Calculated properties

We ran LAK on B2 ScPt (space group No. 221) (r2SCAN structure) (remark: the lattice has imaginary phonons at 295 K in one or more functionals) and found that its specific Sharvin conductance, (001) plane is 0.857 ×10¹⁵ S/m², its specific Sharvin conductance, (110) plane is 1.01 ×10¹⁵ S/m² and its specific Sharvin conductance, (111) plane is 1.10 ×10¹⁵ S/m².
We ran LAK on tetragonal LaRu2P2 (space group No. 139) (r2SCAN structure) and found that its specific Sharvin conductance, (001) plane is 0.651 ×10¹⁵ S/m², its specific Sharvin conductance, (100) plane is 0.438 ×10¹⁵ S/m², its specific Sharvin conductance, (110) plane is 0.433 ×10¹⁵ S/m², its specific Sharvin conductance, (101) plane is 0.501 ×10¹⁵ S/m² and its specific Sharvin conductance, (111) plane is 0.470 ×10¹⁵ S/m².